Computed values

NbTiCSi (P4/mmm) was studied in DFT (r2SCAN), where its DOS near E_F (about ±0.2 eV) equals 0.429 states/eV per atom and its average v_F equals 5.234 10⁵ m/s. Within DFT (LDA), WSnTe4 (P3m1) (under an applied pressure of 3 GPa) (remark: doubtful: the result may have an error that comes from the set-up or the analysis) is found to have a DOS near E_F (about ±0.2 eV) of 0.559 states/eV per atom. Within SCAN, Mn2ReCSn (P4/mmm) ((001) biaxial strain, ε = -0.5%) is found to have a DOS near E_F (about ±0.2 eV) of 0.552 states/eV per atom, a spin polarization near the Fermi level of -69.69 % and a maximum site-projected spin moment of 2.798 μB. Within hybrid DFT (HSE06), CSi2O6 (C2) is found to have a computed band gap E_g of 8.08 eV. In6P5As (C222) (+1.2% biaxial strain in the (001) plane) was studied in DFT-PBEsol (remark: doubtful: the gap is so narrow that the bands may be inverted), where its electron effective mass m* equals 0.03 m_0. A sheet of ordered W0.5Mo0.5S1.25Se0.75 was studied in optB88-vdW (remark: doubtful), where its hole effective mass (harmonic mean over directions) equals 3.010 m_0. Within DFT-PBEsol, Lu4PN3 (Pm-3m) (remark: doubtful) is found to have a v_L (polycrystal) of 5.178 km s⁻¹, a v_t (polycrystal) of 3.254 km s⁻¹ and a Debye temperature Θ_D from the average sound velocity of 434.0 K. Within PET-OMat-S (machine-learned potential), Ba2InTaO6 (P4/mmm) ((110) biaxial strain, ε = -1.5%) is found to have an atomic volume of 14.6 A^3/atom. B2 CsCl ((001) biaxial strain, ε = +1.5%) was studied in hybrid DFT (HSE06), where its computed direct gap E_g,dir equals 6.519 eV. Experiment gives unstrained CsCl (Pm-3m) a band gap of 8.4 eV (approximate, exciton absorption not clearly separated, optical absorption). Within DFT-PBE, Y2InN3 (Immm) (remark: without LO-TO splitting) is found to have a highest-frequency Γ mode without LO–TO splitting of 495 cm-1. Within DFT (LDA), Ge2SiN4 (P21/m) (+1.5% biaxial strain in the (001) plane) is found to have an atomic volume of 11.5 A^3/atom. PdNi3 (Cmmm) (-2.4% biaxial strain in the (100) plane) was studied in MACE-MPA-0 (machine-learned potential), where its atomic volume equals 11.9 A^3/atom. Within Stillinger-Weber (force field), ordered Cd0.25Zn0.75S0.75Te0.125Se0.125 (Pm) ((100) biaxial strain, ε = +2%) is found to have an energy relative to the unstrained structure of 8.023 meV per atom and an average of the two in-plane principal stresses (tension taken as positive) of 2.757 GPa. Within DFT-PBE, ordered Ge0.5Si0.5O2 (Cmmm) (under an applied pressure of 4 GPa) is found to have an atomic volume of 8.7 A^3/atom. PbMgSeTe (R3m) was studied in rVV10, where its ΔE_f equals -0.66 eV atom⁻¹. chalcopyrite MgSiP2 (I-42d) ((001) biaxial strain, ε = +3%) was studied in DFT-PBE, where its electron effective mass m* equals 0.37 m_0.